rev-vdW-DF2 predicts that Fe_3/α-cristobalite SiO₂(101), F coverage 4.9 per nm² (lowest form found, unreacted with the surface) (remark: the same calculation in r2SCAN+rVV10 missed its lab check; rests on an intact structure that is metastable against reacting with the surface; a cluster reacted with the surface in this method; the flat form isn't level) has a binding energy per atom relative to isolated adatoms (positive = bound) of 1.76 eV, a binding energy of one atom to the rest of the adsorbed cluster, relative to an isolated adatom (positive if bound) of 2.66 eV, a ΔE per atom relative to bulk metal of 3.11 eV and an average energy per atom needed to remove all atoms of the cluster from the surface to vacuum as free atoms of 1.92 eV.
r2SCAN molecular dynamics gives one impact of a neutral 25 eV Ar atom on hydroxylated monoclinic HfO2(-111), with 2.3 terminal OH and 2.3 bridging OH per nm², after adding 6.1 HF per nm² (incident along the normal, aimed at a point 0.1 Å from the highest Hf atom, on a line that passes 1.56 Å from H 0.9 Å above the top and 1.62 Å from H 0.8 Å above the top, slab at 0 K) (remark: not checked against measurements; a longer run might end differently; one trajectory, not a mean) a number of the slab's bonds left broken between the atoms that remain, after relaxing of 1 and a newly formed bond count in the slab among the atoms that remain, after relaxation of 1.
harmonic transition-state theory on r2SCAN+rVV10//rev-vdW-DF2 gives the decomposition of surface-bound N₂H₄ to surface-bound NH₂NH and hydrogen adatom on Rh(100) (remark: the same calculation in rev-vdW-DF2 missed its lab check on barriers) a 200 °C forward rate constant, log10(k/s⁻¹) of 6.6, a 300 °C forward rate constant, log10(k/s⁻¹) of 7.7, a 400 °C forward rate constant, log10(k/s⁻¹) of 8.5, a log10 of the reverse rate constant in s⁻¹ at 300 °C, per site at unit coverages of 2.3 and a log10 γ at 300 °C, γ = reaction probability per gas-surface collision of 0.0.
r2SCAN on HSE06 geometries predicts that the C_O-Mg_Al associate in α-Al₂O₃ (charge -1, spin 1, about C1 symmetry) (remark: such values missed their lab check; not corrected for spin contamination) has an electron spin dipole-dipole part of the fine-structure parameter D of 22952 MHz and a spin-spin ZFS parameter abs(ESS) of 157 MHz.